First-principles data

Compound & Space group & Functional & Theoretical band gap [eV] \\
\hline
Na3MoCl6 & P-31c & HSE06 & 3.8 \\
Tl2TeCl6 & Fm-3m & HSE06 & 3.1 \\
Sr2NiSn2 & C2/m & r2SCAN & 0.0 \\
CsGdCu2P2 & P-3m1 & HSE06 & 0.0 \\
CaAu2Bi & Amm2 & r2SCAN & 0.0 \\
Mn5Ti(PO4)6 & P1 & HSE06 & 1.9 \\
MgAg2Zn2 & C2/m & r2SCAN & 0.0 \\
ZrNb3O6 & R-3 & GW (G₀W₀@r2SCAN) & 1.9 \\
SrZnOsO5 & P-1 & HSE06 & 0.6 \\
GdSCl & P21/c & r2SCAN+rVV10 & 2.8 \\
Ba2Sc2O5 & C2/c & HSE06 & 4.7 \\
ScZrP2 & R-3m & r2SCAN & 0.0 \\